- Ir$_2$PtCuAl$_4$ (space group C222): hybrid DFT (HSE06) Debye temperature Θ$_D$ from the average sound velocity 410.5 K
- CaGa$_2$Te$_4$ (space group Cccm): PET-OMat-S (machine-learned potential) Debye temperature Θ$_D$ from the average sound velocity 166.1 K
- Cr$_5$Ta (space group P6/mmm): DFT (r2SCAN) Debye temperature Θ$_D$ from the average sound velocity 354.2 K
- Pb$_2$Mn$_2$S$_3$Te (space group Pm): DFT (PBEsol) (remark: not the ground state) Debye temperature Θ$_D$ from the average sound velocity 137.9 K
- MgCd$_2$Be$_2$Te$_5$ (space group I$\bar{4}$m2): DFT (PBEsol) Debye temperature Θ$_D$ from the average sound velocity 205.4 K
- RbLiTeCl$_6$ (space group P312): PBEsol+D3 (remark: doubtful: it relaxed to a cell whose proportions differ from the given one's by over 8%) Debye temperature Θ$_D$ from the average sound velocity 149.1 K
- W$_2$Mn$_3$CoGa$_2$ (space group I4mm): MACE-MPA-0 (machine-learned potential) Debye temperature Θ$_D$ from the average sound velocity 356.3 K
- Cs$_2$AlGaF$_8$ (space group I4/mmm): PET-MAD-S 1.6+D3(BJ) (machine-learned potential) Debye temperature Θ$_D$ from the average sound velocity 373.7 K
- Sc2SeS (space group R-3m): DFT (PBEsol) Debye temperature Θ$_D$ from the average sound velocity 419.4 K
- CaLaSe$_2$ (space group P4/mmm): DFT (r2SCAN) Debye temperature Θ$_D$ from the average sound velocity 294.8 K
- Zr$_5$Te (space group C2/m): DFT (PBEsol) Debye temperature Θ$_D$ from the average sound velocity 220.8 K
- Ag$_2$PbS$_2$Te (space group Imm2): DFT (PBEsol) Debye temperature Θ$_D$ from the average sound velocity 151.3 K